Simulation summary

Q: What does DFT-HSE06 give for a substitutional selenium impurity at the sulfur site in hexagonal CsYbS2 [P6_3/mmc] (1 out of 16)?
A: The substitution energy is 0.14 eV.

Task: estimate the DFT-HSE06 result for a substitutional hafnium impurity at the yttrium site in cubic Y3Ni6Al2 [Im-3m] (1 out of 12).
Answer: substitution energy 0.20 eV

Q: What does DFT-PBEsol give for Sb substituting for Ge in K3H2GeNO3 [P-1] (1 in 4)?
A: The substitution energy is 2.59 eV.

Q: What does r²SCAN+SOC give for a substitutional silver impurity at the indium site in monoclinic Ca2Zn3In [Cm] (1 out of 4) (remark: doubtful: it includes the strain energy of another functional's geometry)?
A: The substitution energy is 0.58 eV.

Q: What does PET-OMAD-S+D3(BJ) (machine-learned potential) give for a substitutional sulfur impurity at the selenium site (site 8 of 8) in monoclinic In5Ga3Se8 [Pm] (1 out of 16)?
A: The substitution energy is -0.36 eV.

Task: estimate the r²SCAN+SOC result for a substitutional platinum impurity at the iridium site in orthorhombic YIrSn [Pnma] (1 out of 8) (remark: doubtful: it includes the strain energy of another functional's geometry).
Answer: substitution energy -0.77 eV

Task: estimate the DFT-PBEsol result for a substitutional potassium impurity at the cesium site in monoclinic CsPbAs [Cm] (1 out of 12).
Answer: substitution energy 0.13 eV

Task: estimate the optB88-vdW result for a substitutional bismuth impurity at the tin site (next to 3 S and 3 Se) in monoclinic Sn3PtS4Se4 [Pm] (1 out of 6) (remark: doubtful: it includes the strain energy of another functional's geometry).
Answer: substitution energy 1.24 eV